compound & space group & system & theory & remark & result \\
\hline
Ni$_2$PtCo$_2$(110) surface & I4/mmm, tetragonal & 7.3 Å film & PBEsol & - & magnetization M 1.0 μ_B/atom \\
Al$_5$Zn$_2$Sr(010) surface & Immm, orthorhombic & 14.6 Å film & r²SCAN & - & mean distance to the closest neighbouring atom 2.639 angstrom; z$_{max}$ − z$_{min}$ of the slab's atomic positions 13.54 angstrom; separation of the closest pair of atoms 2.511 angstrom \\
NbSiSb & P4/nmm, tetragonal & point defect Ga$_{\mathrm{Sb}}$, 1 in 8 & PBEsol & - & electronic DOS in a window of about ±0.4 eV centered on the Fermi energy 0.252 states/eV per atom \\
YHBrI & P63mc & - & optB88-vdW & - & CBM effective mass 0.89 m_e \\
CdNa$_4$As$_2$(11$\bar{2}$0) surface & R$\bar{3}$m, rhombohedral & 7.7 Å film & r²SCAN & - & E$_{vac}$ − E$_{VBM}$ 3.7 eV \\
Pd4Au5 & I4/mmm & (100) surface, 8.5 Å film & MS0 & doubtful: it includes the strain energy of another functional's geometry & specific surface energy 1.6 J/m² \\
Cu$_3$Fr$_3$Sb$_2$ & R$\bar{3}$m, rhombohedral & - & N12 & - & bulk elastic modulus 15 GPa \\
Sr5Sn3 & Fmmm & neutral H interstitial, 32-atom cell, Sn-rich & MACE-MPA-0 (machine-learned potential) & - & defect formation energy -0.9 eV \\
WOF3 & - & sheet & r²SCAN & - & WF 5.5 eV \\
lithium tellurate & P4$_1$22, tetragonal & - & PBEsol & - & static k value 9 \\
In$_3$SbTe$_6$ & P2$_1$/m, monoclinic & point defect Pb$_{\mathrm{Sb}}$, 1 in 4 & r2SCAN+rVV10+SOC & doubtful: it includes the strain energy of another functional's geometry & substitutional energy -0.5 eV \\
VPtGa & I4mm & - & r²SCAN & - & electronic DOS in a window of about ±0.2 eV centered on the Fermi energy 0.760 states/eV per atom; avg. Fermi velocity v$_F$ 2.430 10⁵ m/s \\
Y3Ag3Al8 & C2/m & Ge substituting for Al (5-fold site), 1 in 16 & PBEsol & - & substitutional energy 0.0 eV \\
Ni$_5$Ta$_2$ & C2/c, monoclinic & neutral point defect Vac$_{\mathrm{Ni}}$ (11-fold site), 28-atom cell & r²SCAN & - & average outward movement of the atoms coordinating the defect site -0.035 angstrom; maximum host-atom displacement Δr$_{max}$ 0.134 angstrom \\
Ni$_4$ScMg$_3$(110) surface & P4/mmm, tetragonal & 10.9 Å film & PBEsol & - & specific surface energy 1.4 J/m² \\
Au$_2$Pd$_3$Sr & P6/mmm, hexagonal & point defect Ba$_{\mathrm{Sr}}$, 1 in 6 & PBEsol & - & electronic DOS in a window of about ±0.4 eV centered on the Fermi energy 0.594 states/eV per atom \\